According to DFT-r2SCAN, a (11-20) slab of LaPd5 (space group P6/mmm) has a work function of 4.24 eV.